{"formula": "1T-palladium ditelluride", "measured": "a = 4.037, c = 5.132 Å (merenskyite), density = 8.29 g/cm³ (CdI2 type, polycrystal)", "xc": "DFT (PBEsol)", "a-axis lattice constant [angstrom]": 4.040, "c-axis length [angstrom]": 5.075, "theoretical density [g/cc]": 8.371, "nearest-neighbor distance averaged over all atoms [angstrom]": 2.697, "shortest Pd–X distance (X in the first shell) [angstrom]": 2.697, "largest Pd–ligand distance in the first coordination shell [angstrom]": 2.697}
{"formula": "zinc-blende mercuric selenide", "case": "at 6 GPa", "measured": "HgSe (tiemannite, F-43m) at ambient pressure: a = 6.085 Å (synthetic, X-ray diffraction); HgSe (zinc blende, F-43m) at ambient pressure: density = 8.11 g/cm³", "xc": "r2SCAN meta-GGA", "a-axis lattice constant [angstrom]": 6.000, "theoretical density [g/cc]": 8.596, "nearest-neighbor distance averaged over all atoms [angstrom]": 2.598, "shortest Hg–X distance (X in the first shell) [angstrom]": 2.598, "largest Hg–ligand distance in the first coordination shell [angstrom]": 2.598, "volumetric change [%]": -9.047}